Ge(111) surface with each top-layer Ge bonded to one Cl, after 21.7 O/nm² are adsorbed, removal of one surface atom as GeO(g), periodic surface cell, 1.25 nm² in area | HSE06//r2SCAN+rVV10 (remark: not checked against measurements; a rebuilt layer, which a real surface needn't reach; an upper bound) | energy of removal at the most favourable site found, using surface ligands where any are needed 7.15 eV
initially bare Si(100), with buckled dimers (p(2×2)), after adsorbing 13.5 I per nm², removal of one surface atom as SiI2(g), 1.18 nm² cell | rev-vdW-DF2//r2SCAN+rVV10 (remark: not checked against measurements; a rebuilt layer, which a real surface needn't reach; an upper bound; may include the layer's own relaxation) | energy of removal at the most favourable site found, using surface ligands where any are needed 1.08 eV
Br-substituted GaN(0001) (2.9 NH$_2$ replaced per nm², top Ga initially 75% NH$_2$-capped and 25% NH$_3$-capped), removal of one surface atom as GaBr3(g), periodic surface cell, 1.05 nm² in area | r2SCAN+rVV10 (remark: not checked against measurements; a rebuilt layer, which a real surface needn't reach; an upper bound; the polar slab has an unscreened field) | energy of removal at the most favourable site found, using surface ligands where any are needed 6.20 eV